Simulation summary

We ran r2SCAN meta-GGA on Ti on the Si site at the (114)[1-10] symmetric tilt grain boundary in C11b MoSi2 (solute swapped for a Si atom 0.2 Å from the plane of the boundary, one per 0.81 nm² of boundary area) (remark: not checked against measurements) and found that its E_seg relative to a substitutional site in bulk MoSi2 (negative if bound) is -1.09 eV.